Calculated properties

[r2SCAN+rVV10] La4Ni3Sb8 (P-4m2): ρλ along the worst axis = 259 ×10⁻¹⁶ Ω m²
[r²SCAN] Cu2SnS3 (#36): modulus of rigidity = 29.5 GPa, Young's modulus E = 78.1 GPa, Poisson ratio = 0.32, mass per unit volume = 4.73 g/cc, bulk modulus of elasticity = 73.6 GPa, AU = 0.33; vs measured: Cu2SnS3 (ZnS type, F-43m): density 4.74 g/cm³ (directly measured, not X-ray)
[r2SCAN with spin–orbit coupling] YBiO2Se (#11): r2SCAN-calculated gap including spin-orbit effects = 2.04 eV
[r²SCAN] Mg3Ga2 (R-3c): small-sphere absorption in water over the 400–700 nm range = 5.9 μm²/μm³, small-sphere absorption in water over the 700–1350 nm range = 3.6 μm²/μm³
[r2SCAN+rVV10] La6IrSb2 (#189): first-neighbor distance r(La–Ir) = 2.97 Å, first-neighbor distance r(La–Sb) = 3.39 Å
[r²SCAN] PtSn4 (P4/nbm): formation energy from the elements = -0.19 eV per atom
[r²SCAN] TaWO6 (#225): density of electronic states at εF = 0.32 per eV per atom
[HSE] CsLi2TlBr6 (P1): theoretical smallest direct band-gap energy Eg,dir = 2.46 eV, theoretical band gap in the presence of spin-orbit coupling = 2.37 eV, theoretical spin-orbit-corrected direct band-gap energy = 2.37 eV
[r²SCAN] SrTa2O6 (#123): elastic stiffness constant C11 = 455 GPa, elastic stiffness constant C12 = 67.5 GPa, elastic stiffness constant C13 = 118 GPa, elastic stiffness constant C33 = 437 GPa, elastic stiffness constant C44 = 60.5 GPa, elastic stiffness constant C66 = 93.1 GPa
[HSE] BaCoFeCmO6 (#8): theoretical band gap Eg = 0.00 eV
[r²SCAN] MnPt3Al2 (#74): formation energy from the elements = -0.95 eV per atom
[r²SCAN] CuHf2F11 (#15): K/G = 1.39, longitudinal sound velocity = 4.69 km s⁻¹, speed of sound (transverse waves) = 2.84 km s⁻¹, mean sound velocity vm = 3.14 km s⁻¹, ΘD = 398 K, amorphous limit of the lattice thermal conductivity = 1.0 W/mK
[r²SCAN] ZrNiCuAl (#186): Zr 4d PDOS per atom integrated over occupied states = 3.2, band center ε_4d − EF of occupied Zr states = -2.41 eV, Ni 3d PDOS per atom integrated over occupied states = 8.8, band center ε_3d − EF of occupied Ni states = -2.20 eV, Cu 3d PDOS per atom integrated over occupied states = 9.6, band center ε_3d − EF of occupied Cu states = -3.72 eV
[r2SCAN+rVV10] Ba4PbSe5 (#79): ab-plane effective electron mass = 0.47 mₑ, electron effective mass along c = 0.45 mₑ
[r2SCAN+rVV10] CeSeSI2 (#12): theoretical spin-orbit-corrected direct band-gap energy = 0.67 eV
[r²SCAN] Zr3Ru (#63): mean Zr Bader volume = 19.3 Å³, mean Ru Bader volume = 25.9 Å³
[r²SCAN] Cs2Na2B10O17 (C2/c): theoretical band gap Eg = 5.39 eV
[r2SCAN+rVV10] La5IrS4 (I4/m): density of electronic states at εF = 0.88 per eV per atom
[r²SCAN] Mg2Pd8Sb (#12): DOS at EF with SOC = 0.37 per eV per atom
[r²SCAN] ZrCoIn (P-62m): Zr 4d PDOS per atom integrated over occupied states = 3.1, band center ε_4d − EF of occupied Zr states = -1.90 eV, Co 3d PDOS per atom integrated over occupied states = 7.8, band center ε_3d − EF of occupied Co states = -1.78 eV, In 5s PDOS per atom integrated over occupied states = 1.1, band center ε_5s − EF of occupied In states = -6.17 eV
[r²SCAN] ThCr2Si2-type BaRh2As2 (I4/mmm): principal component of the electric field gradient at the barium site = -8.08 ×10²¹ V/m², asymmetry parameter of the electric field gradient at Ba = 0.00, magnitude of the Ba quadrupole coupling constant = 46.1 MHz, highest NQR transition frequency for Ba = 23.0 MHz, principal component of the electric field gradient at the rhodium site = 0.19 ×10²¹ V/m², asymmetry parameter of the electric field gradient at Rh = 0.00
[r²SCAN] AgPdIrO4 (#74): theoretical band gap in the presence of spin-orbit coupling = 0.00 eV
[r²SCAN] Sc3Fe4Ge2Si2 (#71): ρλ along the worst axis = 34.9 ×10⁻¹⁶ Ω m²
[r2SCAN+rVV10] Rb3SbO3Se (#161): E_hull = 68 meV per atom, cohesive energy = 3.60 eV per atom, mass per unit volume = 4.10 g/cc, formation energy with SOC = -1.528 eV per atom